With rSCAN, we obtain for TiRe2Mo (Fm-3m) an average DOS within approximately ±0.2 eV of the Fermi level of 0.331 states/eV per atom and an average electron speed at the Fermi level of 4.326 10⁵ m/s.
With DFT (PBEsol), we obtain for Ru3Nb2Sc (P4/mmm, tetragonal) (with the lattice vectors of YNb2Ru3) an average DOS within approximately ±0.2 eV of the Fermi level of 0.840 states/eV per atom, a ħω_p (directional average) of 4.196 eV, a Drude plasma frequency for light polarized in the basal plane of 4.160 eV, an intraband plasma frequency ωp (E ∥ c) of 4.267 eV, an orientation-averaged ρλ product of 10.97 10⁻¹⁶ Ω m² and a (ρλ)_ab of 12.00 10⁻¹⁶ Ω m².